{"compound": "aqueous Si-O scission with HF2⁻ as the etching species (Si(OH)2F-OSi(OH)3 cluster for SiO2)", "system": "3 further explicit waters, etchant at 1 mol/L, associative path", "method": "DLPNO-CCSD(T)/CBS//B3LYP-D4 plus ωB97M-V/SMD solvation", "remark": "this method missed its lab check; the change with temperature is unreliable", "lg(k/s⁻¹) per bond from Eyring theory at 80 °C and c(etchant) = 1 mol/L": 5.4}
{"compound": "clean monoclinic ZrO2(-111) slab", "system": "Cl atom (in Cl3Hf; bonded to Hf, and to Zr of the surface; Cl-Hf 2.52 Å, Cl-surface Zr 2.73 Å) of the adsorbed product of the step HfCl4 → HfCl3* + Cl*, coverage 0.75 per nm²", "method": "HSE06 ΔSCF on r2SCAN+rVV10 geometries", "remark": "not checked against measurements; the product may have lower forms", "Cl 2p3/2 core-electron binding energy shift (ΔCEBE) relative to Cl bound to Hf in an isolated HfCl4 molecule [eV]": -2.34}
{"compound": "amorphous In-Ga-Zn oxide (In:Ga:Zn = 2:1:2)", "system": "O atom (bonded to 2 Ga and 2 Zn; to 1 Ga and 2 Zn without the defect; 3.93 Å from the defect) at interstitial H (charge +1; as a hydroxyl; nearest metals Ga at 2.3 Å, Ga at 2.3 Å, Zn at 2.7 Å, In at 2.8 Å and Zn at 3.0 Å)", "method": "r²SCAN", "remark": "such values missed their lab check; a learned potential made the glass", "electric quadrupole coupling constant C_Q of the O-17 nucleus [MHz]": 3.71, "asymmetry parameter of the nuclear quadrupole interaction": 0.75}
{"compound": "c-Si", "system": "zinc-hydrogen pair (Zn_{Si}–H_{i}), net spin 1 μB at charge 0 and 0 μB at charge -1", "method": "HISS", "remark": "such barriers missed their lab check, and real ones can be far lower", "Marcus barrier for conduction-band electron capture by the 0 charge state [eV]": 0.93, "Marcus barrier for hole capture in charge state -1 [eV]": 0.06}
{"compound": "gas-phase dissociation SnMe2(SiH3)⁻ → SnMe2 + SiH3⁻", "method": "ωB97M-V//ωB97X-D3(BJ)", "remark": "not checked against measurements", "dissociation energy at 0 K [eV]": 2.11}
{"compound": "InGaZnO4 quenched into the amorphous state at 3 K ps⁻¹", "system": "H atom (neighbours Zn at 1.66 Å (which has 3 O), In at 2.13 Å (4 O); nearest O at 2.61 and 2.68 Å) at an O vacancy holding two H (charge 0; as two H on metals; the missing O was bonded to 3 In and 1 Zn; nearest metals Zn at 1.9 Å, In at 2.2 Å, In at 2.2 Å, In at 2.3 Å and Ga at 3.1 Å)", "method": "r²SCAN", "remark": "such values missed their lab check, which had only other elements; a learned potential made the glass", "²H quadrupole coupling constant C_Q [MHz]": 0.058, "asymmetry parameter of the nuclear quadrupole interaction": 0.16}
{"compound": "amorphous In-Ga-Zn-O (In:Ga:Zn = 3:1:2)", "system": "Zn atom (bonded to 4 O at 1.89 to 2.39 Å), defect-free, quenched sample 3", "method": "HSE06 on r2SCAN geometries", "remark": "such values missed their lab check; a learned potential made the glass", "C_Q (e²qQ/h) of ⁶⁷Zn [MHz]": 41.9}
{"compound": "beta-Si3N4", "system": "zinc-on-silicon substitution (Zn_{Si}), charge 0, spin 1, about Cs symmetry, nucleus: Si with 4 N at 1.72 to 1.73 Å, 4.1 Å from the atom with the most spin, mean of 2 alike", "method": "r2SCAN on HSE06 geometries", "remark": "the isotropic part lacks core polarization", "isotropic hyperfine constant a(²⁹Si) [MHz]": 11.4, "b(²⁹Si) (A∥ = a + 2b) [MHz]": 0.16}
{"compound": "one Mo atom on a free-standing h-BN monolayer with a four-atom vacancy (one B atom plus its three nearest neighbors removed)", "method": "r2SCAN+rVV10", "remark": "this method missed its lab check", "−ΔE_ads at the most stable site, relative to the free atom [eV]": 2.63, "energy relative to bulk Mo at its deepest site [eV]": 3.36, "ΔE at the most stable site, relative to an adatom on the defect-free sheet [eV]": -2.38}
{"compound": "free pair of neutral silicon and palladium atoms", "system": "lowest electronic state found, spin-unrestricted", "method": "scalar-relativistic r2SCAN", "2M_S at R = 0.5 Å": 2, "2M_S at R = 0.6 Å": 0.00, "2M_S at R = 0.7 Å": 2, "2M_S at R = 0.8 Å": 2, "2M_S at R = 0.9 Å": 2, "2M_S at R = 1 Å": 2}
{"compound": "oxygen vacancy in Ru(0001)/a-Al2O3/Ru(0001) stack", "system": "5.5 Å from the electrode's outer plane at interface 2, in the amorphous Al2O3, at a site bonded to 3 Al, 10.5×10¹³ per cm²", "method": "LAK", "remark": "one site in one model; includes a wider rearrangement of the stack; far spins add noise; not checked against measurements", "defect formation energy, EF set by the metal electrode, μ from the total energy of the O2 molecule [eV]": 5.34, "oxygen scavenging energy of this site, with the O ending as an interstitial in the electrode interior (negative = favorable) [eV]": 6.36, "ΔE(O: this site → nearer interface), negative if favorable [eV]": 2.21}
{"compound": "amorphous TiO2 with 4.1 OH per nm²", "system": "reaction C2H5O* → C2H4 + O* + H* at a full inhibitor layer of ethanol (bound by EtOH + OH* → C2H5O* + H2O; 4.1 per nm²), 1.46 nm² cell", "method": "transition-state theory on r2SCAN+rVV10", "remark": "this method missed its lab check on layers' densities and losses; one patch of a glass that a learned potential made; the loss may only thin the layer", "log10(net TOF / s⁻¹) at 150 °C, without competing reactions": -5.1, "log10(net TOF / s⁻¹) at 250 °C, without competing reactions": -1.8, "log10(net TOF / s⁻¹) at 350 °C, without competing reactions": 0.5, "log10(net TOF / s⁻¹) at 450 °C, without competing reactions": 2.1}
{"compound": "CH2CH2I on the (110) surface of tungsten", "method": "rev-vdW-DF2", "remark": "some starts fell apart, so it may be short-lived", "minimum adsorbate–surface C–W distance [Å]": 2.31, "minimum adsorbate–surface H–W distance [Å]": 2.08, "minimum adsorbate–surface I–W distance [Å]": 2.80, "max. C-H bond length (adsorbate) [Å]": 1.15, "length of the C–C bond in the adsorbed state [Å]": 1.51, "d(C–I) in the adsorbate [Å]": 2.34}
{"compound": "gaseous Si(SiH3)2", "system": "name: bis(silyl)silicon", "method": "binary-encounter-Bethe (BEB) theory on Hartree-Fock orbitals with an ωB97M-V threshold", "remark": "not checked against measurements", "70 eV total electron ionisation (EI) cross-section [Å²]": 12.8, "100 eV total electron ionisation (EI) cross-section [Å²]": 11.7, "200 eV total electron ionisation (EI) cross-section [Å²]": 8.41, "500 eV total electron ionisation (EI) cross-section [Å²]": 4.58, "1000 eV total electron ionisation (EI) cross-section [Å²]": 2.69}
{"compound": "amorphous In-Ga-Zn-O (In:Ga:Zn = 1:3:2)", "system": "O atom (bonded to 2 In and 2 Ga; 3.89 Å from the defect) at an O vacancy (charge 0; the missing O was bonded to 2 In, 1 Ga and 1 Zn; nearest metals In at 1.8 Å, In at 1.9 Å, Ga at 2.2 Å, Zn at 2.5 Å and Ga at 3.6 Å)", "method": "HSE06 on r2SCAN geometries", "remark": "such values missed their lab check; a learned potential made the glass", "electric quadrupole coupling constant C_Q of the O-17 nucleus [MHz]": 2.00}
{"compound": "Si0.5Ge0.5(100)-(2×1), with one H on each dimer atom", "system": "reaction Si-H* + AsH3 → Si-AsH2* + H2, 1.22 nm² cell", "method": "rev-vdW-DF2//r2SCAN+rVV10", "remark": "r2SCAN+rVV10 missed its lab check on barriers; one random arrangement of the alloy", "ΔE‡ (from the adsorbed state) [eV]": 1.89, "apparent barrier (transition state vs. separated reactants) [eV]": 1.68}